When the Ga–vacancy pair in c-silicon (charge 0, spin 1/2, about Cs symmetry, nucleus: Si with 4 Si at 2.35 to 2.36 Å, 3.83 Å from the atom with the most spin, mean of 2 alike) is calculated with HSE (remark: the isotropic part lacks core polarization), the smallest-magnitude principal value of the ²⁹Si hyperfine tensor is -22.2 MHz, the middle principal silicon-29 HFC value by magnitude is -23.1 MHz and the largest-magnitude principal value of the ²⁹Si hyperfine tensor is -36.9 MHz.